Calculated properties

Calculations on half-Heusler MgCuSb (biaxially strained by -1.5% in the (001) plane) with GGA-PBEsol (remark: without LO-TO splitting) yield a highest zone-center phonon of 231 cm⁻¹.